Relaxed structures from a DFT study of a C vacancy near the interface of SiO2 on the polar faces of 4H-SiC (model 3)

They can include metastable forms and reference structures, such as a clean host or a free molecule. Learned potentials proposed many of the starting structures, and made any amorphous part.

A periodic cell (C181H16O124Si238), relaxed in HSE06:
559
Lattice="10.6704 11.089 0 -11.524 11.089 0 -0.2774 0.1456 26.3739" pbc="T T T"
C 4.145 4.476 0.606
C 3.296 7.461 0.564
C -5.598 9.709 0.609
C 3.686 15.575 0.627
C 2.861 18.571 0.581
C -0.954 2.99 0.741
C 1.17 5.204 0.743
C 0.338 8.145 0.74
C -2.575 8.796 0.656
C 5.495 9.644 0.67
C 2.33 10.432 0.746
C 7.602 11.874 0.678
C -6.413 12.614 0.749
C 4.587 12.62 0.705
C -4.361 14.834 0.716
C 6.705 14.844 0.683
C 1.989 2.173 0.759
C -1.79 5.908 0.828
C -4.782 6.7 0.768
C 6.327 6.704 0.771
C 8.52 8.968 0.815
C -8.665 10.419 0.84
C -11.473 11.138 0.754
C -0.49 11.186 0.766
C 1.522 13.3 0.828
C -1.396 14.116 0.789
C 0.73 16.312 0.774
C -2.22 17.066 0.807
C -0.08 19.264 0.804
Si -3.823 10.17 1.069
Si 4.146 10.887 1.239
O -3.449 12.117 1.211
Si 0.741 3.485 1.344
Si -2.245 4.206 1.341
Si 2.88 5.724 1.257
Si 5.016 7.935 1.298
Si -6.063 7.97 1.266
Si 2.022 8.653 1.305
Si -0.921 9.396 1.293
Si -6.887 10.89 1.298
Si 9.35 12.34 1.282
Si 6.302 13.112 1.315
Si -7.777 13.834 1.26
Si 3.285 13.846 1.279
Si -5.666 16.068 1.315
Si 5.418 16.066 1.311
Si 2.448 16.834 1.28
Si -0.101 6.433 1.361
Si -3.056 7.149 1.368
Si 7.173 10.178 1.356
Si -1.743 12.429 1.43
Si -4.777 13.182 1.449
Si 0.306 14.609 1.41
Si -2.664 15.355 1.362
Si -0.523 17.554 1.386
Si -3.488 18.296 1.369
Si 1.621 19.75 1.372
Si -1.287 20.534 1.414
Si -9.886 11.628 1.631
Si 1.157 11.631 1.628
C -3.9 10.173 3.102
C 0.75 3.494 3.233
C -2.244 4.219 3.23
C 2.891 5.726 3.169
C -0.092 6.453 3.243
C -3.08 7.19 3.24
C 5.009 7.942 3.192
C -6.077 7.957 3.171
C 2.038 8.669 3.209
C -0.939 9.413 3.206
C 7.167 10.157 3.23
C -6.918 10.893 3.203
C 4.151 10.885 3.167
C 9.305 12.357 3.204
C 6.297 13.106 3.202
C -7.795 13.852 3.18
C 3.297 13.852 3.191
C -2.664 15.339 3.248
C -5.662 16.072 3.205
C 5.432 16.065 3.2
C 2.466 16.827 3.188
C -3.505 18.306 3.247
C -1.77 12.393 3.287
C -4.805 13.144 3.285
C 0.324 14.604 3.282
C -0.52 17.555 3.267
C 1.623 19.758 3.26
C -1.342 20.516 3.289
C -9.901 11.632 3.419
C 1.18 11.63 3.414
Si 2.458 4.001 3.83
Si -3.522 5.464 3.844
Si 4.584 6.219 3.83
Si 1.614 6.946 3.847
Si 6.721 8.434 3.848
Si -4.354 8.454 3.794
Si 3.734 9.169 3.838
Si -2.223 10.64 3.839
Si -5.194 11.37 3.818
Si 5.866 11.381 3.829
Si 8.012 13.587 3.843
Si 5.012 14.344 3.829
Si 4.17 17.318 3.822
Si 0.314 1.789 3.909
Si -0.532 4.731 3.858
Si -1.374 7.691 3.856
Si -7.342 9.173 3.854
Si 0.75 9.874 3.904
Si 8.88 10.649 3.873
Si -8.17 12.137 3.893
Si 2.914 12.132 3.883
Si -3.079 13.621 3.895
Si -6.1 14.362 3.864
Si 2.043 15.103 3.851
Si -0.954 15.841 3.893
Si -3.949 16.572 3.857
Si 1.192 18.041 3.877
Si -1.794 18.791 3.889
Si 0.348 20.975 3.947
Si -0.093 12.893 3.953
C 2.462 4.003 5.731
C -3.518 5.472 5.736
C 4.587 6.22 5.725
C 1.615 6.954 5.744
C -1.373 7.697 5.75
C -4.369 8.439 5.708
C 6.72 8.43 5.74
C -7.352 9.176 5.749
C 3.735 9.175 5.737
C -2.225 10.644 5.742
C -5.208 11.378 5.724
C 5.87 11.38 5.727
C 8.011 13.596 5.738
C 5.019 14.345 5.724
C -6.086 14.355 5.746
C 2.043 15.097 5.747
C -3.947 16.568 5.747
C 4.168 17.313 5.721
C 0.323 1.787 5.786
C -0.524 4.739 5.75
C 0.755 9.896 5.788
C 8.869 10.646 5.763
C -8.188 12.137 5.775
C 2.903 12.132 5.768
C -0.093 12.882 5.814
C -3.081 13.612 5.769
C -0.949 15.836 5.777
C 1.189 18.045 5.768
C -1.802 18.787 5.776
C 0.338 20.991 5.819
Si -3.088 7.205 6.346
Si 6.297 13.108 6.346
Si 5.442 16.075 6.347
Si 0.758 3.515 6.383
Si -2.232 4.241 6.354
Si 2.887 5.724 6.367
Si -0.093 6.467 6.373
Si -6.071 7.943 6.356
Si 5.011 7.94 6.363
Si 2.038 8.67 6.392
Si -0.954 9.413 6.396
Si -3.932 10.146 6.358
Si 7.155 10.15 6.365
Si -6.914 10.894 6.373
Si 4.172 10.891 6.374
Si -9.908 11.644 6.404
Si 1.189 11.634 6.402
Si -1.804 12.369 6.385
Si 9.288 12.372 6.383
Si -4.8 13.109 6.352
Si -7.786 13.866 6.377
Si 3.319 13.862 6.37
Si 0.34 14.611 6.401
Si -2.657 15.342 6.377
Si -5.66 16.081 6.36
Si 2.471 16.818 6.377
Si -0.516 17.562 6.398
Si -3.515 18.295 6.371
Si 1.622 19.762 6.409
Si -1.377 20.507 6.413
C -2.223 4.248 8.234
C -3.081 7.206 8.235
C -6.08 7.937 8.248
C -3.935 10.14 8.247
C -4.803 13.106 8.231
C 6.296 13.106 8.228
C 3.31 13.861 8.249
C -2.649 15.342 8.249
C -5.661 16.079 8.24
C 5.437 16.076 8.232
C 0.763 3.515 8.27
C 2.883 5.727 8.258
C -0.088 6.478 8.266
C 5.01 7.937 8.252
C -9.056 8.678 8.296
C 2.036 8.677 8.284
C -0.949 9.421 8.289
C 7.158 10.142 8.252
C -6.928 10.893 8.256
C 4.166 10.891 8.256
C -9.916 11.646 8.296
C 1.183 11.639 8.294
C -1.804 12.367 8.257
C 9.292 12.37 8.257
C -7.792 13.864 8.253
C 0.34 14.607 8.283
C 2.462 16.817 8.266
C -0.512 17.569 8.284
C -3.508 18.296 8.251
C -1.376 20.511 8.302
Si -3.939 3.754 8.829
Si -4.368 14.843 8.832
Si -0.105 0.06 8.928
Si 2.041 2.285 8.918
Si -0.949 3.005 8.871
Si 4.151 4.492 8.885
Si 1.181 5.242 8.905
Si -1.796 5.982 8.868
Si -4.784 6.715 8.857
Si 6.309 6.717 8.865
Si 3.307 7.441 8.913
Si 0.331 8.198 8.935
Si -2.65 8.916 8.909
Si -5.646 9.658 8.875
Si 5.447 9.659 8.879
Si -8.635 10.405 8.911
Si 2.463 10.4 8.911
Si -0.531 11.144 8.925
Si -3.513 11.869 8.856
Si 7.584 11.872 8.858
Si -6.52 12.626 8.867
Si 4.58 12.624 8.867
Si 1.618 13.37 8.917
Si -1.374 14.092 8.874
Si 3.729 15.579 8.886
Si 0.76 16.333 8.916
Si -2.221 17.074 8.883
Si 2.887 18.531 8.918
Si -0.092 19.289 8.946
Si -3.079 20.008 8.918
C -0.948 2.995 10.748
C -3.934 3.757 10.692
C -4.777 6.718 10.735
C -3.52 11.859 10.725
C 7.577 11.86 10.728
C -6.532 12.626 10.747
C 4.569 12.625 10.749
C -1.373 14.082 10.748
C -4.363 14.845 10.691
C -5.206 17.808 10.739
C -0.115 0.069 10.836
C 4.143 4.492 10.775
C 1.175 5.247 10.803
C -1.778 5.987 10.755
C 3.299 7.436 10.822
C -2.639 8.906 10.823
C -5.653 9.651 10.76
C 5.445 9.652 10.763
C -8.643 10.41 10.803
C 2.46 10.408 10.804
C -0.539 11.156 10.834
C -9.48 13.383 10.824
C 1.621 13.378 10.822
C 3.719 15.58 10.777
C 0.753 16.335 10.812
C -2.203 17.077 10.763
C 2.874 18.525 10.827
C -3.069 19.997 10.829
C 0.338 8.214 10.857
C -0.089 19.303 10.863
Si -2.215 4.251 11.301
Si -5.222 4.99 11.297
Si -4.802 13.112 11.268
Si 6.296 13.113 11.274
Si -2.644 15.338 11.297
Si -5.651 16.078 11.294
Si 0.737 3.523 11.406
Si -3.073 7.162 11.426
Si -6.072 7.92 11.383
Si 5.024 7.922 11.381
Si -3.941 10.139 11.375
Si 7.155 10.142 11.382
Si -6.927 10.894 11.379
Si 4.176 10.894 11.387
Si 1.183 11.65 11.43
Si -9.919 11.654 11.431
Si -1.857 12.384 11.418
Si 9.239 12.386 11.421
Si 0.314 14.607 11.404
Si -3.501 18.251 11.429
Si 2.87 5.707 11.467
Si -0.087 6.483 11.455
Si -9.046 8.701 11.486
Si 2.052 8.701 11.484
Si -0.947 9.441 11.507
Si -7.764 13.871 11.463
Si 3.336 13.87 11.463
Si 2.448 16.796 11.475
Si -0.512 17.572 11.46
Si -1.376 20.531 11.508
C -2.188 4.265 13.123
C -5.242 4.997 13.111
C -4.809 13.092 13.075
C 6.29 13.094 13.082
C -2.618 15.35 13.115
C -5.67 16.083 13.106
C -3.957 10.115 13.248
C 0.706 3.533 13.285
C -6.07 7.886 13.257
C 5.03 7.888 13.253
C 7.141 10.117 13.257
C -6.91 10.89 13.258
C 4.198 10.892 13.272
C -9.922 11.689 13.311
C 1.183 11.685 13.31
C -1.914 12.4 13.341
C 9.182 12.4 13.345
C 0.283 14.614 13.282
C 2.863 5.686 13.424
C -0.062 6.499 13.376
C -3.07 7.114 13.352
C -9.018 8.732 13.42
C 2.085 8.732 13.417
C -7.729 13.877 13.443
C 3.371 13.879 13.44
C 2.439 16.774 13.437
C -0.489 17.583 13.379
C -3.497 18.2 13.351
C -0.943 9.472 13.47
C -1.374 20.556 13.463
Si -5.204 11.428 13.749
Si 0.236 1.81 13.831
Si -2.816 2.666 13.846
Si 4.632 6.146 13.848
Si -4.358 8.359 13.831
Si 6.742 8.357 13.83
Si 5.904 11.434 13.774
Si -0.186 12.89 13.826
Si -3.243 13.752 13.838
Si -0.587 4.776 13.891
Si -3.561 5.273 13.866
Si -7.243 9.171 13.947
Si -8.168 12.117 13.909
Si 2.937 12.121 13.908
Si -5.875 14.396 13.87
Si 5.224 14.399 13.874
Si -1.013 15.853 13.875
Si -3.989 16.359 13.86
Si 4.208 17.233 13.867
Si 2.388 3.925 14.028
Si 1.65 7.009 14.025
Si -1.384 7.695 14.003
Si 3.861 9.169 13.954
Si -10.3 10.003 14.048
Si -2.323 10.674 13.986
Si 8.778 10.67 13.991
Si 1.962 15.008 14.031
Si 1.221 18.096 14.032
Si -1.812 18.779 14.003
Si 0.81 10.002 14.057
C -3.935 3.74 15.088
C -4.362 14.825 15.081
O 0.079 1.898 15.441
O -5.094 11.65 15.362
O 6.05 11.671 15.389
O -0.328 12.949 15.438
O -0.899 4.858 15.525
O -6.231 5.932 15.48
O 4.853 5.941 15.457
H -1.404 7.667 15.485
O -4.395 8.261 15.456
O 6.716 8.253 15.454
O -8.117 11.916 15.53
O 3 11.938 15.53
O -1.332 15.905 15.502
H -1.831 18.751 15.485
O 4.243 9.146 15.583
O -6.87 9.159 15.574
O -2.651 10.706 15.62
O 8.467 10.687 15.627
O 2.05 3.652 15.659
O 1.77 7.219 15.661
O -10.124 10.26 15.691
O 1.024 10.25 15.701
O 1.623 14.722 15.66
O 1.331 18.303 15.669
H -3.934 3.734 16.173
H -4.358 14.82 16.165
Si -4.006 11.119 16.428
Si 1.008 2.673 16.503
Si 5.564 8.744 16.477
Si -5.553 8.759 16.47
Si 7.128 11.113 16.459
Si 0.591 13.731 16.502
Si -9.163 11.261 16.574
Si 1.98 11.26 16.583
Si -0.585 4.911 17.114
Si 4.705 6.048 17.051
Si -1.023 15.949 17.085
Si 4.275 17.154 17.076
Si 1.862 6.786 17.217
Si 1.415 17.84 17.218
O -4.803 9.962 17.255
O 6.309 9.951 17.262
O 1.282 12.536 17.323
O -9.831 12.554 17.311
O -3.676 12.319 17.438
O 0.013 3.458 17.505
O 0.588 5.905 17.491
O 3.172 5.9 17.471
O 5.23 7.525 17.485
O -5.912 7.56 17.487
O 7.525 12.267 17.501
O -0.423 14.504 17.493
O 0.142 16.949 17.469
O 2.737 16.968 17.466
O -8.464 10.502 17.8
O 2.732 10.539 17.803
O -6.051 15.927 17.774
O 5.078 16.016 17.867
O -2.213 16.526 18.022
O -1.749 5.502 18.079
O 1.836 7.875 18.41
O 1.361 18.905 18.433
Si -4.005 12.744 18.937
Si 7.204 12.784 18.979
O -4.544 14.261 19.029
O 6.606 14.281 18.972
Si -5.873 15.172 19.189
Si 5.332 15.231 19.254
O -0.561 7.666 19.445
Si -8.612 10.505 19.41
Si 2.612 10.545 19.417
Si -1.477 6.312 19.489
Si -1.93 17.257 19.466
O -1.038 18.627 19.472
O -5.112 11.781 19.633
O -7.139 14.246 19.595
Si 0.938 8.234 19.724
O 6.143 11.792 19.709
O 4.073 14.311 19.693
Si 0.446 19.246 19.737
O -10.016 9.774 19.839
O 1.196 9.843 19.847
O -2.619 12.596 19.764
O 8.577 12.795 19.84
O -7.344 9.62 19.913
O 3.867 9.635 19.913
O -2.927 6.779 20
O -8.592 12.018 20.01
O 2.674 12.047 20.037
O -3.38 17.668 20.023
O -5.638 16.299 20.319
O -5.008 5.214 20.419
O -1.181 16.118 20.361
O -0.754 5.243 20.479
O -5.277 7.858 20.465
O 5.904 7.866 20.508
Si -7.814 13.261 20.706
Si -4.302 6.618 20.823
Si 3.438 13.276 20.776
Si -4.795 17.594 20.783
Si -6.37 8.924 21
Si 4.809 8.941 21.029
O 1.401 7.628 21.164
Si -5.383 11.702 21.238
O 0.915 18.664 21.183
Si 5.874 11.701 21.314
Si -2.563 12.614 21.366
Si 8.624 12.848 21.451
O -6.659 12.595 21.625
O -5.545 10.157 21.671
O 5.621 10.16 21.743
O 4.602 12.615 21.686
O -8.745 14.139 21.687
O 2.484 14.106 21.774
Si -1.184 15.43 21.822
O -1.687 3.242 21.948
O -4.102 12.442 21.928
O -1.942 14.006 21.853
Si -0.804 4.595 21.958
O -7.311 8.118 22.024
O 3.848 8.127 22.03
O -1.766 11.356 21.995
O 9.683 11.782 22.039
O 7.174 12.359 22.015
O 2.828 5.682 22.062
O 2.389 16.754 22.084
Si 2.514 7.258 22.278
Si 2.041 18.324 22.297
O -3.945 6.594 22.404
O -4.49 17.381 22.363
O 0.657 4.268 22.549
O 0.272 15.24 22.454
Si 2.27 4.268 22.617
Si 1.871 15.323 22.633
O -2.005 16.43 22.762
O -1.508 5.667 22.926
O 8.839 9.586 23.273
Si -3.342 16.985 23.417
Si 9.524 11.044 23.459
Si -2.899 6.17 23.562
Si -1.918 11.128 23.604
O 2.095 7.528 23.855
O 1.6 18.611 23.864
O -1.96 9.605 24.124
O -11.198 11.058 24.122
O 2.767 4.153 24.171
O -0.513 11.738 24.184
O 2.26 15.263 24.217
O -2.882 18.288 24.234
O -5.51 11.191 24.309
Si -3.407 19.781 24.415
O -3.481 4.983 24.466
O 6.508 8.657 24.526
Si -3.982 11.801 24.533
O 8.592 11.837 24.498
O -3.835 15.936 24.518
O -2.545 7.314 24.621
O -7.135 9.032 24.634
O -4.557 8.782 24.675
O 4.007 9.054 24.683
O 5.933 11.13 24.688
O 6.808 13.544 24.673
O -6.227 14.98 24.68
O 4.799 15.084 24.657
O 4.173 6.319 24.756
O -4.126 13.378 24.83
O 3.674 17.434 24.773
Si -7.91 7.673 25.044
Si 3.25 7.65 25.036
Si 3.976 4.732 25.103
Si -2.985 8.808 25.133
Si -5.781 9.765 25.105
Si 3.476 15.859 25.13
Si 5.408 9.674 25.192
Si 7.164 12.084 25.202
Si -4.719 14.814 25.244
Si 6.314 14.962 25.201
Si -10.678 11.488 25.577
Si 0.255 11.705 25.582
O 1.393 1.968 25.735
O 1.57 10.686 25.723
O -9.33 10.559 25.806
O -3.583 10.878 25.822
O 0.895 13.214 25.802
O -2.9 20.407 25.807
H -1.209 3.167 26.018
H 0.834 5.339 26.019
H -5.016 6.842 26.048
H 0.063 8.26 26.016
H -6.655 12.755 26.027
H 4.311 12.787 25.981
H -2.056 6.08 26.115
H 6.081 6.844 26.052
H -1.626 14.254 26.068
H 0.392 16.425 26.051
H -2.473 17.22 26.091
H -0.364 19.415 26.081
